First-principles data

compound  symmetry  case  theory  density of states within about 0.4 eV of the Fermi energy [states/eV per atom]  energy relative to the ordered Cm structure [meV atom⁻¹]
Sn2GeTeSe3  P1  P1 order with 46% unlike pairs  r2SCAN  0.326  -9.999